Simulation summary

| Compound | Symmetry | Case | Functional | Remark | EA [eV] | lab value |
|---|---|---|---|---|---|---|
| β-GaS | P63/mmc | sheet, 3 layers | r²SCAN+D3(BJ) | - | 3.93 | - |
| Al<sub>2</sub>CS(11-20) | No. 160 | slab thickness = 6.9 Å | rVV10 | - | 3.82 | - |
| SnSi3 | Pmn21 | (100) surface, 4.0 Å film, hydrogen-capped | BLYP | - | 2.73 | - |
| AgLiCl<sub>2</sub>(10-10) | No. 166 | slab thickness = 7.5 Å | GGA-PBEsol | - | 4.13 | - |
| Na2LiF3 | P-3m1 | (10-10) surface, 11.0 Å film | LAK | - | 1.29 | - |
| BN | No. 187 | sheet, 4-layer-thick film | rVV10 | doubtful | 1.60 | BN (cubic, F-43m): electron affinity = -0.3 eV |
| WSSe | No. 160 | sheet, 2-layer-thick film | r²SCAN | doubtful | 3.32 | - |
| Cd<sub>2</sub>ZnS<sub>2</sub>Se(100) | No. 44 | slab thickness = 4.1 Å | PBE+D3(BJ) | - | 3.63 | - |
| Sn2AsBr | Pmn2_1 | free-standing 2D crystal, 2L | rev-vdW-DF2 | - | 4.87 | - |
| SnS<sub>2</sub> | - | neutral Sn<sub>S</sub> center in a sheet, 36 atoms/cell | HSE | doubtful | 4.74 | - |
| Cd2ZnTe3 | Imm2 | (010) surface, 20.2 Å film | GGA-PBEsol | - | 4.04 | - |
| Mo2S3Se | Pm | sheet, 2 layers | DFT-LDA | doubtful | 4.42 | - |